When a Cl atom (in Cl3Si; bonded to Si) of the adsorbed product of the step SiCl3* → SiCl2* + Cl* (earlier: Si2Cl6 dissociates at its bond to SiCl3; SiCl3 = trichlorosilyl) on pristine (-111) facet of m-HfO<sub>2</sub> (at a coverage of 0.76/nm²) is calculated with PBEsol ΔSCF on r2SCAN+rVV10 geometries (remark: not checked against measurements; the product may have lower forms), the ΔBE(Cl 2p3/2) vs. Cl bonded to Si in Si<sub>2</sub>Cl<sub>6</sub>(g) is -2.13 eV.